rev-vdW-DF2 run on (101)-oriented alpha-cristobalite SiO2 with 4.9 Q3 Si-OH surface sites per nm², band of the bend of OH bonded to Si (mixed with the Si-O stretch of OH bonded to Si; motion of the slab's own bonds; 2 modes per cell) at the reacting site before the step O-HfI3* + H2O → O-HfI2(OH)* + HI (earlier: HfI4 binds at O-H and loses I as HI), lateral cell size 1.6 nm² (remark: such values missed their lab check in r2SCAN+rVV10) finished: ω_harm (intensity-weighted mean) = 852 cm⁻¹
r²SCAN+rVV10 run on Ir(111)-(2×2)-O (fcc hollow, 1/4 ML), band of the umbrella of CH3 bonded to Pt (the higher in wavenumber of 2 such; one mode per cell) at the reacting site after the step Pt(MeCp)Me3 → C9H15Pt* + H* (Pt(MeCp)Me3 dissociates at a C-H bond of the ring's methyl), lateral cell size 1.0 nm² (remark: such values missed their lab check in r2SCAN+rVV10; the product may have lower forms) finished: harmonic frequency ω = 1278 cm⁻¹, ν̃_harm with H replaced by ²H = 978 cm⁻¹
HSE06 at r²SCAN's lattice run on wurtzite gallium nitride (P6_3mc, #186), N-site O adjacent to interstitial F, charge 0, Cs symmetry, local vibrational mode: the highest of 5, mostly of atoms other than the defect's O and F (remark: may lie within the host's longitudinal optical band) finished: harmonic vibrational frequency (72-site supercell, single k-point) = 772 cm⁻¹
rev-vdW-DF2 run on W(110) (clean), band of the bend of CH bonded to two C and Ru (mixed with the C-C stretch of CH bonded to two C and Ru; the highest in wavenumber of 6 such; 2 modes per cell) at the reacting site after the step RuCp2 → Ru(C5H5)* + C5H5*, lateral cell size 1.1 nm² (remark: such values missed their lab check in r2SCAN+rVV10; the product may have lower forms) finished: ω_harm (intensity-weighted mean) = 1408 cm⁻¹